Computed values

crystal	system	method	remark	activation energy with respect to the adsorbed reactant [eV]	transition state energy with respect to the isolated reactants [eV]	reverse barrier height E_b,rev [eV]
Si(001)-(2×1):H surface with SB steps of the rebonded type, bare only at the reaction site	reaction P(SiH3)3(g) → P(SiH3)2* + SiH3* (dissociative adsorption) at two neighbouring rebonded atoms at a step's foot (bare Si and bare Si), 4.73 nm² cell	r2SCAN+rVV10	this method missed its lab check on barriers	0.09	-1.43	1.44